Computed values

- perovskite CaTiO3 with 1 La and 1 Li both substituting for Ca per 8 formula units, minimum-energy configuration among those sampled, fully optimized, Pm symmetry, a ≤ b ≤ c in pseudocubic notation, monodomain, clamped-cell response at 0 K: PBEsol (remark: the same calculation in r2SCAN+rVV10 missed its lab check; the perovskite cell's tilts and polarity may come from its cation order; the cell is polar, so this may be a frozen ferroelectric's response; r2SCAN+rVV10 overestimates undoped CaTiO3's permittivity) orientationally averaged static dielectric constant 126, static relative permittivity along the a axis 160, static dielectric constant along b 167, c-axis static dielectric constant 51.3
- Zr(CH3O) on Al-terminated ZrAl3(110) with the ZrAl₃-type (D0₂₃) structure: rev-vdW-DF2 adsorbate net charge from Bader charge analysis 0.72 e, work-function difference between the surface with and without the adsorbate, one adsorbate per 1.47 nm² -0.21 eV, wavenumber of the stiffest harmonic adsorbate mode 2978 cm⁻¹
- wurtzite AlN (space group P63mc), Al-site Pt (Pt_Al), charge 0, spin 3/2, about C3v symmetry, nucleus: N with 3 Al at 1.87 to 1.88 Å and 1 Pt at 2.09 Å, 2.09 Å from the atom with the most spin, mean of 3 alike: r2SCAN on HSE06 geometries ¹⁴N quadrupole coupling constant e²qQ/h 2.55 MHz, spin density integrated over the atom's Voronoi cell 0.300 electrons
- HfZrO4 (space group Pc), Al–Y complex (Al_Hf–Y_Zr), polar orthorhombic phase, Hf and Zr in alternate (001) planes, charge -1, spin 1/2, about C1 symmetry, nucleus: O with 2 Hf at 2.02 to 2.22 Å and 1 Zr at 2.18 Å, 2.59 Å from the atom with the most spin: HSE06 (remark: this charge is never the stable one) ¹⁷O Fermi contact term -15.1 MHz, anisotropic ¹⁷O hyperfine coupling constant b (A∥ = a + 2b) -12.5 MHz, ¹⁷O quadrupole coupling constant 1.74 MHz, η 0.59, spin density integrated over the atom's Voronoi cell 0.071 electrons, site-projected net spin of s character (PAW sphere) 0.002 electrons
- InF3(01-12), ligand transfer F* + SiCl4 → Cl* + SiFCl3, which hands Cl to a top In atom (originally bonded to 6 F; already with 1 Cl in place of as many F), 1.17 nm² supercell: transition-state theory on ωB97M-V//r2SCAN+rVV10 (remark: r2SCAN+rVV10 missed its lab check on barriers; a lower path may exist) base-10 logarithm of the forward rate per unoccupied site in s⁻¹, from the gas at 1 Torr, 150 °C -2.0, base-10 logarithm of the forward rate per unoccupied site in s⁻¹, from the gas at 1 Torr, 250 °C -1.4, base-10 logarithm of the forward rate per unoccupied site in s⁻¹, from the gas at 1 Torr, 350 °C -0.9, log10(k/s⁻¹) from the adsorbed state at 150 °C 3.9, log10(k/s⁻¹) from the adsorbed state at 250 °C 5.5, log10(k/s⁻¹) from the adsorbed state at 350 °C 6.5
- polar orthorhombic (Pca21) Hf0.5Zr0.5O2 with Ba on 6.25% of the cation sites and compensating vacancies on 3.12% of the O sites, in-plane lattice fixed to the polar phase's (111) plane at 0% biaxial strain, most stable orientation of this phase, one Hf15Zr15Ba2O62 special quasirandom structure: HSE06 on r2SCAN+rVV10 geometries (remark: not checked against measurements) E_HOMO − E_HOMO(polar Pca2_1 film), anion-aligned 0.00 eV, CBM position referenced to the CBM of the polar Pca21 film, using anion alignment 0.00 eV
- rhombohedral MoS2, Mn in an interstitial position (Mn_i): r2SCAN+rVV10 with HSE06 band edges (remark: a lower state may be missing; such peaks were too low in GaN) emission peak energy for radiative hole capture in charge state +1 0.86 eV
- luzonite Ga3AlAs4 (space group P-43m), Al-site C (C_Al), ordered alloy, at the chemical-potential limit that minimizes the defect formation energy, μ_C = 0 eV and μ_Al = -1.25 eV referenced to the elements: r2SCAN with HSE06 band edges (remark: not checked against measurements) defect formation energy at the valence band maximum (q = +1) 3.11 eV, defect formation energy at the valence band maximum (q = 0) 4.27 eV, defect formation energy at the valence band maximum (q = -1) 5.60 eV, defect formation energy at the valence band maximum (q = -2) 7.83 eV, formation energy (EF = Eg/2) 3.95 eV
- amorphous In-Ga-Zn oxide (In:Ga:Zn = 10:1:1), O atom (of a hydroxyl; neighbours In at 2.16 Å (which has 6 O), In at 2.22 Å (5 O), In at 2.46 Å (6 O); H at 0.970 Å; 0.97 Å from the defect) at interstitial H (charge +1; as a hydroxyl; nearest metals In at 2.5 Å, In at 2.6 Å, In at 2.6 Å, In at 2.8 Å and In at 3.1 Å), 1 eV broadening, energy scale calibrated to ZnO's measured peak: LAK with a full core hole on r2SCAN geometries (remark: not checked against measurements; a learned potential made the glass; includes a lasting rearrangement of the glass) peak absorption cross section at the oxygen K edge (1st peak out of 3) 1.51 Mb, O K-edge XANES peak height (absolute cross section, 2nd of 3 peaks) 0.84 Mb, oxygen K-edge X-ray absorption cross section at peak 3 of 3 0.81 Mb
- B4 ZnO, Ag–Sn complex (Ag_Zn–Sn_Zn), charge +2, spin 1/2, about C1 symmetry, nucleus: Sn with 5 O at 1.96 to 2.15 Å, part of the defect, 3.24 Å from the atom with the most spin: HSE06 (remark: the isotropic part lacks core polarization) isotropic component of the tin-119 hyperfine tensor 26.7 MHz, anisotropic part (A∥ − a)/2 of the ¹¹⁹Sn hyperfine interaction 0.60 MHz
- amorphous 3:2:1 indium-gallium-zinc oxide, 36 In atoms, pristine, quenched model 5: HSE06 on r2SCAN geometries (remark: such values missed their lab check, which had only other elements; a learned potential made the glass) average absolute nuclear quadrupole coupling constant C_Q of ¹¹⁵In across all sites 231 MHz, average absolute nuclear quadrupole coupling constant (C_Q) of ¹¹⁵In for the 3 sites with 4-fold oxygen coordination 275 MHz, average absolute nuclear quadrupole coupling constant (C_Q) of ¹¹⁵In for the 7 sites with 5-fold oxygen coordination 278 MHz, average absolute nuclear quadrupole coupling constant (C_Q) of ¹¹⁵In for the 26 sites with 6-fold oxygen coordination 214 MHz
- tetragonal P42/nmc Hf0.5Zr0.5O2 co-doped with Al on 3.12% of cation sites and H on 1.56% of anion sites, relaxed lattice parameters and positions (zero stress), one Zr16Hf15AlO63H SQS, no configurational averaging: r2SCAN+rVV10 (remark: the cell is held, and may deform if free) average Born effective charge of Al 3.23 e, average Born effective charge of Hf 5.28 e, average Born effective charge of Zr 5.38 e, average Born effective charge of O -2.66 e, average Born effective charge of H -0.96 e
- cubic Y2O3, Y-site Sb (Sb_Y), 6-fold O-coordinated Y site, mean distance 2.28 Å, total magnetic moment 1 μB for q = -1 and 0 μB for q = -2: HSE06 (remark: one charge is never the lowest (negative U); such energies were too low in their lab check) classical (Franck-Condon) emission energy for radiative electron capture at charge -1 0.27 eV, E_abs for electron photoemission to the conduction band from q = -2 (vertical) 2.52 eV
- bare α-quartz SiO2(0001), closed by siloxane bridges, reaction ZrCl4 → ZrCl3* + Cl* (dissociative adsorption), 1.44 nm² cell: HSE06-D3(BJ)//r2SCAN+rVV10 with a ωB97M-V cluster correction (remark: not checked against measurements; another bond may react more easily; may be largely strain) reaction energy ΔEr with respect to the isolated reactants 3.22 eV
- D1a WNi4: r2SCAN + SOC (remark: not checked against measurements) G/A (ballistic) across (001) 0.743 ×10¹⁵ S/m², G/A (ballistic) across (100) 0.514 ×10¹⁵ S/m², G/A (ballistic) across (110) 0.514 ×10¹⁵ S/m², G/A (ballistic) across (101) 0.686 ×10¹⁵ S/m², G/A (ballistic) across (111) 0.660 ×10¹⁵ S/m², ballistic conductance per area, mean over all planes 0.597 ×10¹⁵ S/m²
- monoclinic ZrO2, Ta–H complex (Ta_Zr–H_i), charge -1, C1 symmetry, local vibrational mode: the 3rd highest of 3: r2SCAN kinetic energy distribution (KED) fraction for the H atom in the defect 0.87, fractional contribution to the mode kinetic energy from an O atom in the neighbourhood of the defect 0.09
- a single W adatom at a close-packed step of Ir(100): transition-state theory on r2SCAN+rVV10 (remark: this method missed its lab check on barriers; the adatom is metastable, as it's lower once it enters or rearranges the surface) Γ_edge per path for hops along the step foot at 25 °C 7.4e-10 s⁻¹, Γ_edge per path for hops along the step foot at 100 °C 1.7e-05 s⁻¹, Γ_edge per path for hops along the step foot at 250 °C 1.6 s⁻¹, Γ_edge per path for hops along the step foot at 400 °C 930 s⁻¹
- (0001)-oriented fluorinated α-Al2O3 with 5.1 terminal F per nm² and 5.1 bridging F per nm², recoil ejection of AlF2 from the surface, 14.82 eV outward normal kick, whole AlF2 moiety with shared ligands, anchored by 2 Al-O and 2 F-Al bonds, Al 1.61 Å below the highest atom, 1.37 nm² cell, 0 K, 1 trajectory: r2SCAN molecular dynamics atomic-sphere magnetic moment of the AlF2 group at t = 91.7 fs 0.00 Bohr magnetons
- uncovered (100) face of Si0.5Ge0.5, reconstructed into asymmetric dimers with primitive (2×2) periodicity, Cl atom (bonded to Al, and to Si of the surface) of intact adsorbed AlCl3, adsorbate coverage of 0.82 per nm²: r2SCAN ΔSCF on r2SCAN+rVV10 geometries (remark: its lab check passed, but had no case like this; one random arrangement of the alloy) Cl 2p3/2 core-level binding energy (CLBE, from the surface's pre-adsorption vacuum level, aligned to one measured peak) 204.64 eV
- H-terminated Ge(100)-(2×1) (one H on each dimer atom) after adsorption of 0.8 O per nm², 1.28 nm² supercell: r2SCAN+rVV10 N_broken (back bonds, per cell) 0
- MFM capacitor at V = 0 (film: Pca21 Hf0.5Zr0.5O2 (001), both electrodes: RuO2 (100) with O termination), 8 cation planes thick, ordered alloy, rutile RuO2 strained to fit the film, abrupt single-domain model, polarization counted from cubic fluorite, with 1/2 H added for each outermost cation at its top interface, polarized toward the top interface, planes counted from the interface that the polarization points away from: r2SCAN+rVV10 (remark: not checked against measurements; an electrode reconstructed) cation ⟨q_Bader⟩ in cation layer 1 2.66 e, cation ⟨q_Bader⟩ in cation layer 2 2.67 e, cation ⟨q_Bader⟩ in cation layer 3 2.67 e, cation ⟨q_Bader⟩ in cation layer 4 2.67 e, cation ⟨q_Bader⟩ in cation layer 5 2.67 e, cation ⟨q_Bader⟩ in cation layer 6 2.67 e
- bare Co(0001), ordered monolayer of the thiol C11H25NS (R-SH → RS* + ½ H2, R = 11-aminoundecyl), 3.81 molecules per nm², 1 per cell: BEEF-vdW on rev-vdW-DF2 geometries (remark: not checked against measurements; uncertain by about 0.2 μB) change in spin moment of the ferromagnetic slab upon adsorption -0.5 μB per molecule
- Pd_4/m-HfO2(-111) with 2.3 terminal OH/nm² and 2.3 bridging OH/nm², most stable three-dimensional or standing geometry: r2SCAN+rVV10 (remark: may include a change of the surface itself) shortest intracluster Pd–Pd distance 2.53 Å, distance to the nearest surface O atom 2.13 Å, Bader net charge on the supported cluster (positive = electron-deficient) -0.04 e, cluster-projected net spin moment, Hirshfeld scheme 1.8 Bohr magnetons, cluster–support adhesion energy, E_adh (gas-phase cluster fixed in the adsorbed geometry as reference, positive for binding) 3.85 eV
- RuSi (space group Pm-3m), Cu migration by the vacancy mechanism, on Ru's site, paired with a vacancy of Ru, rich limits set by the pure elements or spontaneous vacancies, ignoring other compounds: r2SCAN (remark: this method missed its lab check; an upper bound; diffusion in real samples may be far faster) activation energy of diffusion with equilibrium vacancies, Ru-rich 4.57 eV, activation energy of diffusion with equilibrium vacancies, Si-rich 4.30 eV